First-principles data

crystal, system, method, remark, result
H-doped (11-21)[1-100] symmetric tilt GB in hcp Ru, areal solute density 1/0.84 nm⁻², r2SCAN, only its sign was checked against measurements; the host has moments that may be an artifact, "Rice-Wang embrittlement energy per solute atom, signed negative for embrittlers and positive for cohesion enhancers, solute at its lowest-energy site on either fracture surface -1.01 eV; ΔW_sep (solute at its lowest-energy fracture-surface site) -0.19 J/m²"
Ga segregated at the Σ5 (310)[001] symmetric tilt grain boundary in fcc Cu, areal solute density 1/0.81 nm⁻², PBEsol, only its sign in r2SCAN was checked against measurements, "change in ideal work of separation per segregant atom, Rice-Wang thermodynamic model, segregant remaining at its as-fractured site (negative if embrittling) -0.27 eV"
H at the Σ5 (001) twist grain boundary in bcc Mo, areal solute density 1/0.99 nm⁻², r2SCAN, only its sign was checked against measurements, "change in ideal work of separation per segregant atom, Rice-Wang thermodynamic model, segregant remaining at its as-fractured site (negative if embrittling) -0.50 eV; solute-induced change in work of separation, without solute migration to a more stable surface site -0.08 J/m²"
ruthenium impurity at the CSL Σ3 (111)[1-10] symmetric tilt boundary in face-centred cubic rhodium, areal solute density 1/0.75 nm⁻², RPBE, only its sign in r2SCAN was checked against measurements, "change in ideal work of separation per segregant atom, Rice-Wang thermodynamic model, segregant remaining at its as-fractured site (negative if embrittling) 0.30 eV"